Calculated properties

Calculations on triclinic Ni4CuAl [P-1] with DFT (r2SCAN) yield a magnetic moment of 0.18 μB/atom.

Calculations on monoclinic Tl2CrZr2Se6 [C2/m] with r²SCAN+rVV10 yield a magnetic moment of 0.00 μB/atom.

Calculations on orthorhombic MnInAlS4 [Imma] with DFT (r2SCAN) yield a magnetic moment of 0.00 μB/atom.

With DFT (r2SCAN), we obtain for monoclinic MnNiP [P2_1/m] a magnetic moment of 0.00 μB/atom.

With r²SCAN+U, we obtain for monoclinic MnOF [C2] a magnetic moment of 1.33 μB/atom.

With DFT (r2SCAN), we obtain for Sr2GdBiO6 [P21/c] a magnetic moment of 0.00 μB/atom.

Calculations on tetragonal Ta2VFe [P4/mmm] with DFT (r2SCAN) yield a magnetic moment of 0.01 μB/atom.

Calculations on monoclinic Rb2WF7 [C2/c] with r²SCAN+U yield a magnetic moment of 0.10 μB/atom.

With DFT (r2SCAN), we obtain for YMnRuGe2 [I-4m2] a magnetic moment of 0.58 μB/atom.

Calculations on monoclinic Rb2PuO2F4 [C2/m] with DFT (r2SCAN) yield a magnetic moment of 0.22 μB/atom.

Calculations on orthorhombic Mg2Co2In [Immm] with DFT (r2SCAN) yield a magnetic moment of 0.00 μB/atom.

Calculations on Mn2FeNi9 [P4/mmm] with DFT (r2SCAN) yield a magnetic moment of 1.37 μB/atom.

Calculations on monoclinic NiCu2 [Cm] with DFT (r2SCAN) yield a magnetic moment of 0.07 μB/atom.

Calculations on K3RuO3 [Cmcm] with DFT (r2SCAN) yield a magnetic moment of 0.00 μB/atom.

Calculations on Ti2FeCo [Fm-3m] with DFT (r2SCAN) yield a magnetic moment of 0.24 μB/atom.

With r²SCAN+U, we obtain for rhombohedral NiTe6O13 [R-3] a magnetic moment of 0.00 μB/atom.